Formula  Space group  Functional  Formation energy [eV per atom]  measured
HgMgBaP  #129  r2SCAN+rVV10  -0.8  -
PbCa2I6  #166  optB86b-vdW  -1.3  -
Sr2AlSbO6  P4/mmm  hybrid DFT (HSE06)  -2.5  -
SrCuAg  Imm2  DFT (r2SCAN)  -0.1  -
SnGeO3  C2/m  DFT (r2SCAN)  -1.7  -
Te3S  P3121  DFT (r2SCAN)  0.0  -
α-FeO2H  -  DFT (r2SCAN)  -1.4  formation enthalpy -558.98 kJ/mol (goethite, 298 K)
ZnPd3Sb8  #148  DFT (r2SCAN)  -0.2  -
CaNi2Zn3  P6/mmm  DFT (r2SCAN)  -0.3  -
BiRbOSe  #129  hybrid DFT (HSE06)  -1.0  -
ZrMoO10P2  #85  r2SCAN+rVV10  -2.6  -
HgMgBa  #129  DFT (r2SCAN)  -0.4  -
IrMg2H5  #107  DFT (r2SCAN)  -0.4  -
AuBa2Li6  #63  r2SCAN+rVV10  -0.2  -
TiSiS  #139  DFT (PBEsol)  -1.0  -
Tl2SrS2  R-3m  DFT (r2SCAN)  -1.2  -
marcasite-type CoTe2  -  DFT (r2SCAN)  -0.2  formation enthalpy -19.5 kcal/mol, or -0.282 eV/atom (measured at 603-723 K, corrected to 298 K with estimated heat capacity change, emf cell)
ReLuB2  #62  DFT (r2SCAN)  -0.7  -
AlBePd2  #123  DFT (r2SCAN)  -0.7  -
O1-TiLiS2  -  r2SCAN+rVV10  -1.7  -
Ca2AlSiH2  R3m  r2SCAN+rVV10  -0.5  -
ThLi2Cl6  #149  r2SCAN+rVV10  -2.3  -
Ru2BaP2  #139  optB86b-vdW  -1.0  -
ordered RbHg0.5Zn0.5P  #187  r2SCAN+rVV10  -0.4  -